Mo3S5Se (space group #156)
functional: optPBE-vdW
effective mass of electrons: 0.69 m_0

TiNbAu (space group P4/nmm)
functional: LDA
enthalpy of formation: -0.33 eV/atom

TiRu3RhAl3 (space group #38)
functional: OFR2
mean atomic volume: 13.4 A^3/atom

LiZrSe2 (space group P-3m1), +0.75% uniaxial strain along [0001]
functional: r²SCAN
mean atomic volume: 20.3 A^3/atom